Computed values

Crystal & Functional & Remark & Result \\
\hline
Fm-3m KCl(100) on Imma Zn2SnO4(001) [spinel (100)] & r2SCAN+rVV10 & - & work of separation W_sep 0.739 J/m²; shortest nearest-neighbor distance across the interface 2.36 Å; interface dipole barrier -0.782 eV \\
Fm-3m NaBr(100) on F-43m GaSb(110) & r2SCAN+rVV10 & - & work of separation W_sep 0.228 J/m²; shortest nearest-neighbor distance across the interface 2.93 Å; interface dipole barrier -0.897 eV \\
beryllium oxide (10-10) on a titanium disulfide (0001) substrate & r2SCAN+rVV10 & - & work of separation W_sep 0.349 J/m²; shortest nearest-neighbor distance across the interface 2.87 Å; interface dipole barrier -0.105 eV \\
Ti2GaC (0001) on an indium fluoride (0001) substrate & r2SCAN+rVV10 & this method failed a lab check: work of separation & work of separation W_sep 5.50 J/m² \\
silver (111) on a selenium (10-10) substrate & r2SCAN+rVV10 & this method failed a lab check: work of separation & work of separation W_sep 0.750 J/m² \\
Hf3Te2 (001) on a lanthanum oxybromide (001) substrate & r2SCAN+rVV10 & this method failed a lab check: work of separation & work of separation W_sep 0.231 J/m² \\
indium phosphide (100) on a lead zirconate (001) substrate & r2SCAN+rVV10 & - & work of separation W_sep 1.17 J/m²; shortest nearest-neighbor distance across the interface 2.11 Å; interface dipole barrier 0.409 eV \\
molybdenum (110) on a zirconium silicate (110) substrate & r2SCAN+rVV10 & this method failed a lab check: work of separation & work of separation W_sep 1.72 J/m² \\